DFT results

We ran r2SCAN meta-GGA on tetragonal VMnAl (#129) and found that its net magnetic moment is 0.0 μB per atom.

We ran r2SCAN+U on monoclinic K3Cu2InF9 (#12) and found that its net magnetic moment is 0.1 μB per atom.

When hexagonal LuFeO3 (#185) is calculated with r2SCAN+U, the net magnetic moment is 0.0 μB per atom. In the lab, LuFeO3 (orthoferrite, Pnma) shows a saturation moment per atom of 0.0108 μB (in a saturating field, weak ferromagnetic moment of canted antiferromagnet).

We ran r2SCAN meta-GGA on monoclinic KZnPuO5 (#15) and found that its net magnetic moment is 0.0 μB per atom.

When tetragonal Rh5Pt4 (#139) is calculated with r2SCAN meta-GGA, the net magnetic moment is 0.4 μB per atom.

When Ca2HfVO6 (C2/m) is calculated with r2SCAN+U, the net magnetic moment is 0.0 μB per atom.

When triclinic YMg2Co (#2) is calculated with r2SCAN meta-GGA, the net magnetic moment is 0.0 μB per atom.

We ran r2SCAN meta-GGA on tetragonal Gd2CoGa8 (#123) and found that its net magnetic moment is 0.0 μB per atom.

We ran r2SCAN meta-GGA on orthorhombic La5NiGe2 (#55) and found that its net magnetic moment is 0.0 μB per atom.

When cubic TiCoNiGa (#216) is calculated with r2SCAN meta-GGA, the net magnetic moment is 0.5 μB per atom.

When rhombohedral CoSc2SnO6 (#146) is calculated with r2SCAN+U, the net magnetic moment is 0.0 μB per atom.

We ran r2SCAN+U on triclinic LaNp4O12 (#2) and found that its net magnetic moment is 0.0 μB per atom.

When monoclinic K2SrMnBr6 (#14) is calculated with r2SCAN+U+rVV10, the net magnetic moment is 0.0 μB per atom.

When CaY4Mg5 (P4/mmm) is calculated with r2SCAN meta-GGA, the net magnetic moment is 0.0 μB per atom.

When orthorhombic Mg3NiO4 (#65) is calculated with r2SCAN+U, the net magnetic moment is 0.0 μB per atom.

When monoclinic CrO(AsO4) (#14) is calculated with r2SCAN+U+rVV10, the net magnetic moment is 0.1 μB per atom.

We ran r2SCAN meta-GGA on trigonal Rb3Cu2PdCl9 (#164) and found that its net magnetic moment is 0.0 μB per atom.

When Cs2Pt3NpS6 (Fmmm) is calculated with r2SCAN+rVV10, the net magnetic moment is 0.0 μB per atom.

When tetragonal K2Pu2I2Cl5 (#139) is calculated with r2SCAN+rVV10, the net magnetic moment is 0.0 μB per atom.

We ran r2SCAN+U+rVV10 on KNaMoBr6 (P-31c) and found that its net magnetic moment is 0.2 μB per atom.

When orthorhombic CoRhSi (#63) is calculated with r2SCAN meta-GGA, the net magnetic moment is 0.0 μB per atom.

We ran r2SCAN meta-GGA on tetragonal PbLaPaO2 (#107) and found that its net magnetic moment is 0.2 μB per atom.

We ran r2SCAN+U on monoclinic Sr2FeAl3O8 (#4) and found that its net magnetic moment is 0.0 μB per atom.

We ran r2SCAN meta-GGA on cubic V6PtAs (#200) and found that its net magnetic moment is 0.0 μB per atom.